tetragonal CsRbTe (P4/nmm) (under biaxial strain of +3% in the (001) plane, other dimensions fixed) was studied in PBEsol (remark: without LO-TO splitting), where its highest phonon wavenumber at q = 0 (without LO–TO splitting) equals 75 1/cm.